DFT results

## LaY3B24 [Cmmm, #65]
DFT (r2SCAN) results
mean atomic volume: 9.9 Å³ per atom

## Mg2Ag8Sb [C2/m]
DFT (r2SCAN) results
remark: metallic, and in good metals electrons carry most of the heat
Pugh's ratio B/G: 3.48
longitudinal acoustic velocity: 3.70 km s⁻¹
transverse elastic wave velocity vt: 1.69 km s⁻¹
mean sound velocity vm: 1.90 km s⁻¹
Debye temperature: 215 K
minimum lattice contribution to the thermal conductivity: 0.57 W/(m·K)

## ScPt2Sn2 [P21/m, #11]
DFT (r2SCAN) results
D(EF): 0.36 per eV per atom

## Y5In4 [P63/mcm, #193]
DFT (r2SCAN) results
magnetic moment: 0.09 μ_B/atom